{"compound": "Pt2Cu5Ni", "space_group": "I4/mmm, no. 139", "method": "AM05", "calculated band gap Eg [eV]": 0.0}
{"compound": "Ca2CdBi2", "space_group": "Cmc2_1, no. 36", "method": "HSE12s", "calculated band gap Eg [eV]": 0.5}
{"compound": "LiO8", "space_group": "C2, no. 5", "system": "under biaxial strain of -0.8% in the (001) plane", "method": "hybrid DFT (HSE06)", "calculated band gap Eg [eV]": 0.0}
{"compound": "V2W", "space_group": "P-3m1, no. 164", "method": "hybrid DFT (HSE06)", "calculated band gap Eg [eV]": 0.0}
{"compound": "NaCl2", "space_group": "I4/mmm, no. 139", "method": "DFT (r2SCAN)", "calculated band gap Eg [eV]": 3.0}
{"compound": "Ag3Al", "space_group": "Cmmm, no. 65", "system": "fixed Zn3Al cell", "method": "LDA (VWN)", "calculated band gap Eg [eV]": 0.0}
{"compound": "TlCdRhCl6", "space_group": "P312", "method": "evGW0@PBEsol", "calculated band gap Eg [eV]": 3.6}
{"compound": "InAl4P2Sb3", "space_group": "R3m", "system": "on the lattice of InAl4P2As3", "method": "MGGAC", "remark": "doubtful: so small a gap may close between the k-points", "calculated band gap Eg [eV]": 0.1}
{"compound": "Rb2SnBrCl3I2", "space_group": "Fmm2", "method": "hybrid DFT (HSE06)", "calculated band gap Eg [eV]": 2.3}
{"compound": "Sc2FeRu", "space_group": "P4/mmm", "method": "MS0", "calculated band gap Eg [eV]": 0.0}
{"compound": "Cs3KAu4", "space_group": "Pm-3m, no. 221", "method": "B3PW91", "calculated band gap Eg [eV]": 2.7}
{"compound": "GeC", "space_group": "P4_2/mnm, no. 136", "system": "fixed SiC cell", "method": "DD-r2SCANH", "calculated band gap Eg [eV]": 3.2}